Computed values

1. Al3P2As (P3m1, trigonal), (11-20) slab, 5.9 Å film: HSE06 theoretical band gap 1.0 eV
2. ScGa3O6 (R-3, rhombohedral): PBEsol formation energy -2.3 eV/atom